Computed values

baddeleyite-type HfO2, Nb_Hf-O_i, in the q = -1 charge state / r2SCAN / net atomic charge from Bader analysis for one O atom 1.0 Å from the center of the defect -1.20 e / net atomic charge from Bader analysis for one O atom 1.9 Å from the center of the defect -1.20 e / net atomic charge from Bader analysis for one O atom 2.0 Å from the center of the defect -1.23 e / net atomic charge from Bader analysis for one O atom 2.1 Å from the center of the defect -1.32 e / Bader charge of one O atom 2.5 Å from the defect center (lower value of the 2 types at that distance) -1.33 e / q_Bader(O) for one atom 2.5 Å from the defect center (higher of 2 distinct values at this distance) -1.23 e
OH-terminated α-cristobalite SiO2(101) bearing 4.9 single Si–OH groups per square nanometer, O atom (in C4H12NO3Si; bonded to 2 O) of the adsorbed product of the step O-SiH2(NEt2)* + O3 → O-SiH(NEt2)(OOOH)* (earlier: SiH2(NEt2)2 binds at O-H and loses NEt2 as HNEt2), θ = 0.61 nm⁻² / r2SCAN on r2SCAN+rVV10 geometries (remark: the product may have lower forms) / initial-state Bader charge of O (no core hole) -0.04 e
hydroxylated monoclinic ZrO2(001), with 7.5 bridging OH per nm², surface O atom (bonded to 2 Zr, and to Hf of the adsorbate; 0.7 Å below the adsorbate-free surface's top heavy atom; one of 2 alike) beside the adsorbed product of the step O-Hf(NMe2)3* + H2O → O-Hf(NMe2)2(OH)* + HNMe2 (earlier: Hf(NMe2)4 binds at O-H and loses NMe2 as HNMe2), coverage 0.93 per nm² / r2SCAN on r2SCAN+rVV10 geometries (remark: the product may have lower forms) / initial-state Bader charge of O (no core hole) -1.32 e / Bader charge of O with the core hole (hole charge included) -0.81 e / highest minus lowest initial-state O 1s core-level shift (CLS) among like atoms 0.34 eV